Computed values

According to MN12-SX, cubic LiZrRuBi (F-43m) has a theoretical energy band gap of 1.23 eV.